Calculated properties

crystal; space group; method; result; lab value
MoO2(TeO3); P21; HSE06 hybrid DFT; calculated minimum direct band gap 3.79 eV; -
lithium vanadium oxide (Li2VO3); Cmcm; r2SCAN+U; calculated minimum direct band gap 1.31 eV; -
cesium silver gold iodide (Cs3AgAuI5); Cc; HSE06 hybrid DFT; "calculated minimum direct band gap 3.16 eV; calculated SOC-corrected band gap 2.95 eV"; -
CaB2C2; I4/mcm; HSE06 hybrid DFT; "calculated minimum direct band gap 1.67 eV; ρ 2.70 g/cm³; decomposition energy (negative if stable) -61 meV/atom"; -
thallium mercury fluoride (TlHgF); P4mm; HSE06 hybrid DFT; calculated minimum direct band gap 1.97 eV; -
beryllium vanadium oxide (BeV2O6); C2; r2SCAN+rVV10; calculated minimum direct band gap 3.01 eV; -
rubidium pentafluoroaluminate (Rb2AlF5); P4/mmm; r2SCAN meta-GGA; calculated minimum direct band gap 7.19 eV; -
gallium aluminum oxide (Ga2Al4O9); P-3c1; HSE06 hybrid DFT; calculated minimum direct band gap 6.65 eV; -
ThTeS; Pnma; HSE06 hybrid DFT; calculated minimum direct band gap 0.71 eV; -
barium zinc phosphide (BaZn2P2); Pnma; HSE06 hybrid DFT; calculated minimum direct band gap 0.90 eV; -
ordered Zr0.5Ti0.5Cl2; P-6m2; HSE06 hybrid DFT; calculated minimum direct band gap 1.11 eV; -
TlCl; Pm-3m; HSE06 hybrid DFT; calculated minimum direct band gap 2.85 eV; smallest direct gap 3.42 eV
RbLiBeF4; P63; HSE06 hybrid DFT; calculated minimum direct band gap 9.34 eV; -
FeGa4As4Se; Cm; HSE06 hybrid DFT; calculated minimum direct band gap 1.29 eV; -
α-lithium gallate; -; HSE06 hybrid DFT; calculated minimum direct band gap 6.20 eV; LiGaO2 (orthorhombic, Pna21): band gap 5.6 eV
titanium nitride fluoride (TiNF); P4/nmm; HSE06 hybrid DFT; calculated minimum direct band gap 2.97 eV; -
GaGeSiAs; R3m; HSE06 hybrid DFT; calculated minimum direct band gap 1.47 eV; -
Tl4BS3Br; R3m; r2SCAN meta-GGA; calculated minimum direct band gap 2.19 eV; -
potassium scandium selenide (KScSe2); R-3m; HSE06 hybrid DFT; calculated minimum direct band gap 3.11 eV; -
Na2BaSnS4; I-42d; HSE06 hybrid DFT; calculated minimum direct band gap 2.87 eV; band gap 3.27 eV (tetragonal, single crystal)
CaPb2S3; P-3m1; HSE06 hybrid DFT; "calculated minimum direct band gap 1.69 eV; calculated SOC-corrected band gap 1.22 eV"; -
rock salt lead selenide; Fm-3m; HSE06 hybrid DFT; calculated minimum direct band gap 0.72 eV; smallest direct gap 0.29 eV (rocksalt, 300 K, direct)
SCl4; P2/c; HSE06 hybrid DFT; calculated minimum direct band gap 3.55 eV; -
mercury tantalum oxide (Hg2Ta2O7); Fd-3m; HSE06 hybrid DFT; "calculated minimum direct band gap 2.68 eV; calculated SOC-corrected band gap 1.99 eV"; band gap 1.8 eV (n-type electrode)